| compound | symmetry | theory | bulk modulus [GPa] |
|---|---|---|---|
| Sc5HfPd6 | Immm, No. 71 | r²SCAN | 124 |
| AlOF | Pnma, No. 62 | r²SCAN | 104 |